Simulation summary

crystal	symmetry	method	result
OsRb2Cl5F	I4mm	r2SCAN+rVV10	V/N 25.7 Å^3/atom
ZnIrZr2	Amm2	r2SCAN	heat of formation -0.63 eV atom⁻¹